{"compound": "CrOCl (chromium(III) oxide chloride)", "space_group": "P2/c", "method": "rev-vdW-DF2", "volume [Å³/atom]": 16}
{"compound": "ScInO2Se", "space_group": "P2/m", "method": "GGA-PBEsol", "volume [Å³/atom]": 17}
{"compound": "rhombohedral bismuth iron oxide", "space_group": "R3c", "system": "uniaxial strain ε = +3% along [0001]", "method": "rSCAN", "remark": "not the ground state", "largest spin moment on one atom [μB]": 4.117, "energy relative to the unstrained cell [meV/atom]": 4.052, "uniaxial stress, positive in tension [GPa]": 3.614, "expt.": "unstrained BiFeO3 (R3c): ordered moment = 3.8 μB (for Fe, approximate)"}
{"compound": "Li2VGaO4", "space_group": "P2/m", "method": "GGA-PBE", "density [g/cm³]": 4.486, "mean distance to the nearest neighbour [Å]": 2.047, "lattice constant a [Å]": 5.196, "lattice constant b [Å]": 2.905, "lattice constant c [Å]": 5.200, "β of the conventional cell [°]": 110.6}
{"compound": "α-dirhodium trioxide", "system": "(10-10) biaxial strain, ε = +1%", "method": "GGA-PBEsol", "calculated smallest direct gap [eV]": 0.794, "expt.": "unstrained Rh2O3 (III, Pbca): band gap = 1.2 eV"}
{"compound": "γ-trigermanium tetranitride", "space_group": "Fd-3m", "system": "(001) biaxial strain, ε = +1.5%", "method": "PBE+D3(BJ)", "volume [Å³/atom]": 10}
{"compound": "WSeTe", "space_group": "P-3m1", "system": "+2% biaxial strain parallel to (0001), zero out-of-plane strain", "method": "rev-vdW-DF2", "energy relative to the unstrained cell [meV/atom]": 10.25, "mean in-plane stress, positive in tension [GPa]": 3.497}
{"compound": "MgCd2CoO4", "space_group": "Cm", "method": "optB88-vdW", "magnetic moment [μB/atom]": 0.0}
{"compound": "In4AlSb5", "space_group": "R3m", "method": "PET-MAD-S 1.6 (machine-learned potential)", "bulk modulus [GPa]": 45}
{"compound": "Mg2TiSiO6", "space_group": "R-3", "system": "R-3 site ordering, fraction of unlike pairs = 0%", "method": "SevenNet-0 (machine-learned potential)", "volume [Å³/atom]": 10}
{"compound": "GeAs2STe3", "system": "sheet, on the lattice of GeSb2STe3", "method": "RPBE", "calculated smallest direct gap [eV]": 0.217}
{"compound": "SbAlSe2Te", "system": "free-standing 2D crystal, constrained to the SbGaSe2Te lattice", "method": "GGA-PBE", "calculated band gap [eV]": 0.0}